Calculated properties

[PBE0-D3(BJ)//ωB97X-D3(BJ)] the gas-phase reaction Hf(MeCp)2(CH3)2 + B(OH)(OSiH3)2 → Hf(OB(OSiH3)2)(MeCp)2(CH3) + CH4, second reactant: a molecular model of boron's hydroxyl; surface modeled: silica (remark: not checked against measurements): activation enthalpy at 298 K (from separated reactants, singlet path) = 17.3 kJ/mol
[r2SCAN-D4//ωB97X-D3(BJ)] the gas-phase ligand exchange CuCl + SiH2I2 → CuI + SiH2ClI (remark: not checked against measurements; the saddle lies below the separated products): activation enthalpy at 298 K (from separated reactants, singlet path) = -90.3 kJ/mol
[PW6B95-D3(BJ)//ωB97X-D3(BJ)] the gas-phase abstraction Ru(cymene)(chd) + H → Ru(cyclo[C(CH(CH2)(CH3))CHCHC(CH3)CHCH])(chd) + H2, chd: 1,3-cyclohexadiene, cymene: p-cymene (remark: the same calculation in ωB97M-V missed its lab check on activation energies): activation enthalpy at 298 K (from separated reactants, doublet path) = 30.3 kJ/mol
[r2SCAN-D4//PBE0-D3(BJ)] gas-phase reaction Zn(acac)2 + HF → ZnF(acac) + Hacac, acac: acetylacetonato (remark: not checked against measurements; the saddle lies below the separated products; the barrier from the reactants' complex may be much higher): activation enthalpy at 298 K (one step, from separated reactants) = -3.8 kJ/mol
[ωB97M-V//PBE0-D3(BJ)] the gas-phase reaction Te(NHtBu)2 → Te(NH2)(NHtBu) + Me2C=CH2 (remark: not checked against measurements): activation enthalpy at 298 K (one step) = 283.0 kJ/mol, Gibbs energy of activation at 298 K and 1 bar (one step) = 282 kJ/mol, Gibbs energy of activation at 500 K and 1 bar (one step) = 282 kJ/mol, Gibbs energy of activation at 700 K and 1 bar (one step) = 281 kJ/mol
[ωB97M-V//PBE0-D3(BJ)] gas-phase reaction NbMe5 + NH3 → NbMe4(NH2) + CH4 (remark: not checked against measurements; the barrier from the reactants' complex may be much higher): activation enthalpy at 298 K (one step, from separated reactants) = 44.0 kJ/mol, Gibbs energy of activation at 298 K and 1 bar (one step, from separated reactants) = 94 kJ/mol, Gibbs energy of activation at 500 K and 1 bar (one step, from separated reactants) = 127 kJ/mol, Gibbs energy of activation at 700 K and 1 bar (one step, from separated reactants) = 158 kJ/mol
[PW6B95-D3(BJ)//ωB97X-D3(BJ)] gas-phase ligand exchange between WCl5 and Zn(C2H5)2 to form W(C2H5)Cl4 and Zn(C2H5)Cl (remark: not checked against measurements; strong spin-orbit coupling is left out): activation enthalpy at 298 K (from separated reactants, doublet path) = -28.9 kJ/mol
[ωB97M-V//ωB97X-D3(BJ)] gas-phase reaction Al(CH3CH(CH3)O)(CH3)2 + Si(NH2)4 → Al(CH3CH(CH3)O)(CH3)(NH2) + Si(CH3)(NH2)3, second reactant: a molecular model of an amino group; surface modeled: silicon nitride (remark: not checked against measurements; another of the model's groups binds in the highest saddle, which may lie too low): activation enthalpy at 298 K (from separated reactants, singlet path) = 27.3 kJ/mol
[CCSD(T)//ωB97X-D3(BJ)] protolysis reaction NbCl5(g) + HN(CH3)2(g) → Nb(N(CH3)2)Cl4(g) + HCl(g) (remark: the same calculation in ωB97M-V missed its lab check on activation energies; its basis overbinds saddles with such heavy atoms, so the barrier is probably too low): activation enthalpy at 298 K (from separated reactants, singlet path) = 25.7 kJ/mol
[ωB97M-V//ωB97X-D3(BJ)] vapor-phase conversion of AlCl3 and SiCl3 into AlCl2 and SiCl4 by an abstraction mechanism (remark: this method missed its lab check on activation energies): activation enthalpy at 298 K (from separated reactants, doublet path) = 37.9 kJ/mol
[r2SCAN-D4//ωB97X-D3(BJ)] the gas-phase protolysis TiBr4 + HN(CH3)2 → Ti(N(CH3)2)Br3 + HBr (remark: the same calculation in ωB97M-V missed its lab check on activation energies; the saddle lies below the separated products): activation enthalpy at 298 K (from separated reactants, singlet path) = 27.0 kJ/mol
[RPBE//PBE0-D3(BJ)] the gas-phase reaction Al(CH2CHCH2)I2 → AlHI2 + CH2CCH2 (remark: the same calculation in ωB97M-V missed its lab check on main-group barriers): activation enthalpy at 298 K (one step) = 160.9 kJ/mol